Compound	System	Functional	Remark	¹⁷O hyperfine coupling (A_xx + A_yy + A_zz)/3 [MHz]	¹⁷O anisotropic HFCC A_aniso (A∥ = A_iso + 2A_aniso) [MHz]
low quartz (silica)	pair made of Mg replacing Si and N replacing O (MgSi–NO), charge -1, spin 1, about C1 symmetry, nucleus: O with 1 Si at 1.56 Å and 1 Mg at 1.86 Å, 2.85 Å from the atom with the most spin	r2SCAN on HSE06 geometries	in a test radical the isotropic part was over 25% off the all-electron value	-10.1	-4.52